Within rVV10, AuCoF6 (P-1) is found to have a total magnetic moment per atom of 0.50 Bohr magnetons per atom. Cr3CoTe8 (C2/m) was studied in HSE12s, where its total magnetic moment per atom equals 0.69 Bohr magnetons per atom. Within HSE06, TiVO3 (R3c) (remark: not the ground state) is found to have a total magnetic moment per atom of 0.60 Bohr magnetons per atom. Within r²SCAN, Mn3Fe4 (C2/m) is found to have a total magnetic moment per atom of 3.13 Bohr magnetons per atom.